* Li3CrFe4O8 [C2/m]: r²SCAN highest spin magnetic moment among all atomic sites 3.980 μB
* Mg2KRbF6 [P4/mmm, tetragonal]: GGA-PBEsol mean atomic volume 13.1 Å3/atom
* Ga2TeSe [P-3m1, trigonal], -0.75% uniaxial strain parallel to [1-100]: PBE+D3(BJ) lattice parameter along the a axis 3.913 Å, c lattice constant 16.29 Å, volumetric mass density 5.296 g/cm^3, mean NN distance 2.513 Å, min. Se–1NN distance 2.520 Å, maximum first-shell Se–neighbour separation r_max 2.526 Å
* Hf2S3Se [Imm2]: r²SCAN directionally averaged hole effective mass (harmonic mean) 0.418 mₑ
* Ta2LiKO6 [R3, rhombohedral]: SevenNet-l3i5+D3(BJ) (machine-learned potential) ΔE_f -2.69 eV/atom
* VCoSr2O6 [P4/mmm, tetragonal], P = 16 GPa: DFT-LDA (remark: doubtful) highest spin magnetic moment among all atomic sites 0.925 μB
* SrPtSb [P-6m2]: GGA-PBE lowest zone-center optical phonon frequency (negative if imaginary) 66.53 1/cm
* Au3AsSe4 [I-42m, tetragonal]: PET-OMat-S (machine-learned potential) ΔE_f 0.04 eV/atom
* Ti2Cd2P3Cl3 [C2/m, monoclinic], P = 3 GPa: PBEsol0 calculated energy band gap 1.32 eV
* VSnSe4, sheet: GGA-PBEsol (remark: doubtful) near-E_F spin polarization 50.58 %, highest spin magnetic moment among all atomic sites 0.840 μB
* Na2Cu4S3 [C2/m], -2.4% biaxial strain in the (010) plane: r²SCAN maximum first-shell Cu–neighbour separation r_max 2.806 Å, strain along the (010) plane normal 1.437 %
* Hg2SSe [R-3m, rhombohedral], cell parameters taken from Pb2SSe: GGA-PBE density of electronic states g(E) within roughly 0.2 eV on either side of the Fermi level 0.627 states/eV per atom, avg. Fermi velocity v_F 3.712 10⁵ m/s
* Al8P7As [Cm]: GFN1-xTB (tight binding) lowest zone-center optical phonon frequency (negative if imaginary) 48.63 1/cm
* AlScN2 [P-3m1, trigonal]: GGA-PBEsol lattice parameter along the a axis 3.018 Å, c lattice constant 14.79 Å, volumetric mass density 4.267 g/cm^3, mean NN distance 2.124 Å, min. Sc–1NN distance 2.184 Å, maximum first-shell Sc–neighbour separation r_max 2.185 Å
* LiNaS2 [P-6m2, hexagonal]: MACE-MPA-0+D3(BJ) (machine-learned potential) polycrystalline shear wave velocity 2.332 km s⁻¹, θ_D from the mean sound velocity 295.4 K
* paraelectric NbLiO3 [R-3c, rhombohedral]: HSE06@PBE calculated direct band gap 4.529 eV [expt.: NbLiO3 (R3c): smallest direct gap = 4.3 eV (single crystal, 298 K, direct transition)]
* Sn3Si5 [P-43m, cubic], +1.2% uniaxial strain parallel to [111]: GGA-PBEsol lowest zone-center optical phonon frequency (negative if imaginary) 65.57 1/cm
* ZnMg6O7 [R-3m, rhombohedral], +2% uniaxial strain parallel to [11-20]: r²SCAN CBM effective mass 0.47 mₑ
* SnSiO4 [P21], +4.5% uniaxial strain along [010]: MACE-MPA-0 (machine-learned potential) (remark: doubtful: it relaxed to a cell whose proportions differ from the given one's by over 8%) mean atomic volume 18.5 Å3/atom
* TiS2 [P-3m1, trigonal], +2.4% uniaxial strain parallel to [1-100]: optB88-vdW elastic strain energy 3.990 meV/atom, applied uniaxial stress (σ > 0 for tension) 3.006 GPa
* ZnPbTe2 [P63mc, hexagonal]: GGA-PBE CBM effective mass 0.22 mₑ
* SnSi3C2Ge2 [P3m1, trigonal]: GGA-PBE ΔE_f 0.16 eV/atom
* SnBi2CaO6 [R-3, rhombohedral]: RPBE (remark: doubtful: it includes the strain energy of another functional's geometry) ΔE_f -1.51 eV/atom
* Al8P2As3Sb3 [P3m1, trigonal], -1.2% uniaxial strain parallel to [0001]: PET-MAD-S 1.6 (machine-learned potential) elastic strain energy 1.429 meV/atom, applied uniaxial stress (σ > 0 for tension) -1.528 GPa